Calculated properties

Co2AuCu [P4/mmm] by r²SCAN-L => energy of formation 0.21 eV/atom
Zr2CO [R-3m] by MACE-MPA-0 (machine-learned potential) => energy of formation -1.84 eV/atom
Ca₃Ag₂ [Immm, no. 71] by HSE => energy of formation -0.21 eV/atom
RbAlSe₂ [I4/mcm, no. 140] by PET-OMAD-S (machine-learned potential) => energy of formation -1.09 eV/atom
CuNiZn₂ [P4/mmm, no. 123] by HSE => energy of formation -0.18 eV/atom
Rb4Pd2Se3S [Cm] by r²SCAN => energy of formation -1.05 eV/atom
AgGaSe₂ (AGSe) [P4̄m2, no. 115] by r²SCAN => energy of formation -0.51 eV/atom; vs observed: AgGaSe2 (I-42d): formation enthalpy -239.4 kJ/mol (298 K, EMF)
LaGa3O6 [Pc] by GGA-PBEsol => energy of formation -2.23 eV/atom
BiP3S2Te4 [R3m] by DFT-LDA => energy of formation 0.03 eV/atom
TiNb₂Si₂ [P4/mbm, no. 127] by r²SCAN+rVV10 => energy of formation -0.83 eV/atom
ordered Ga₀.₈Al₀.₂P₀.₈As₀.₂ [I4̄m2, no. 119] by r²SCAN+SOC => energy of formation -0.55 eV/atom
2H β-CuCNS by r²SCAN => energy of formation 0.10 eV/atom
Mg₄Sc₄ZnCu [Cmmm, no. 65] by BEEF-vdW => energy of formation -0.14 eV/atom
In₂GaAsBi₂ [Imm2, no. 44] by HSE (remark: doubtful: it includes the strain energy of another functional's geometry) => energy of formation -0.12 eV/atom
ordered PbSi₀.₅Ge₁.₅ [P3m1, no. 156] by DFT-LDA => energy of formation 0.27 eV/atom
TaSb₂ (tantalum diantimonide) [Immm, no. 71] by HSE => energy of formation 0.50 eV/atom
KMgAgTe₂ [I4̄m2, no. 119] by GGA-PBEsol => energy of formation -0.73 eV/atom
Hf₃SSe₄Te [P3m1, no. 156] by vdW-DF3-opt1 (remark: doubtful: it includes the strain energy of another functional's geometry) => energy of formation -1.32 eV/atom
ordered InP₀.₂₅As₀.₂₅Sb₀.₅ [P4̄2m, no. 111] by GGA-PBEsol => energy of formation -0.10 eV/atom
LaSi₂Al₂ [I4/mmm, no. 139] by SCAN (remark: doubtful: it includes the strain energy of another functional's geometry) => energy of formation -0.41 eV/atom
YAu₄Sn [P6/mmm, no. 191] by HSE => energy of formation -0.46 eV/atom
TaTi₂W₃C₃ [P3m1, no. 156] by PET-OMat-S (machine-learned potential) => energy of formation -0.43 eV/atom
double perovskite Cs2NaScBr6 [Fm-3m] by PET-OMat-S (machine-learned potential) => energy of formation -1.91 eV/atom
MoW₂N₃ [Cm, no. 8] by HSE (remark: doubtful: it includes the strain energy of another functional's geometry) => energy of formation -0.11 eV/atom